DFT-HSE06 run on Cu2Al2TeS3 (C2) finished: theoretical minimum vertical gap between the valence and conduction bands = 2.38 eV
DFT-HSE06 run on Ba3AlP3 (Cmce) finished: theoretical E_gap = 1.35 eV
DFT-HSE06 run on KAg2Te2 (P2_1/m) finished: theoretical E_gap = 0.00 eV
DFT-r2SCAN run on CrMoO4 (Cmmm) finished: theoretical minimum vertical gap between the valence and conduction bands = 0.85 eV
DFT-r2SCAN run on SrCaCl2F2 (P4/nmm) finished: shear elastic modulus = 28 GPa, Young's modulus = 73 GPa
DFT-r2SCAN run on Na3BrCl2 (P-3m1), (21-32) surface finished: surface formation energy = 0.29 J m⁻²
DFT-HSE06 run on Y2MoO6 (P4_2/mnm) finished: theoretical minimum vertical gap between the valence and conduction bands = 3.27 eV
DFT-r2SCAN run on SrCoRuO5 (P2_1/c) finished: magnetization M = 0.00 μB/atom
DFT-r2SCAN run on Sc6MgNi2 (Immm), (110) surface, no spin finished: WF = 3.40 eV
diffusion Monte Carlo on cohesion (with LDA's fixed nodes) run on ScAl2F9 (P-3m1) finished: E_coh (DMC) = 5.576 eV per atom
r2SCAN+rVV10 run on Ag2ZnSnSe2S2 (C2), (031) surface finished: surface formation energy = 0.58 J m⁻²
DFT-HSE06 run on CdGaAlSe4 (I-4) finished: theoretical minimum vertical gap between the valence and conduction bands = 2.67 eV
DFT-r2SCAN run on Ca2PbSnTe4 (R-3m) finished: theoretical density = 5.69 g/cc, energy relative to the most stable decomposition products = 37 meV/atom, energy of cohesion = 3.53 eV per atom
r2SCAN+rVV10 run on La4CS3 (P2/c) finished: magnetization M = 0.00 μB/atom
DFT-r2SCAN run on Sc4SiS3 (I4/mmm) finished: shear elastic modulus = 67 GPa, Young's modulus = 163 GPa
DFT-r2SCAN run on LiBH3 (C2/m) finished: average E_des (full H2 desorption) = 0.96 eV per molecule, relative mass loss Δm/m_0 on full H2 removal = 14.56 %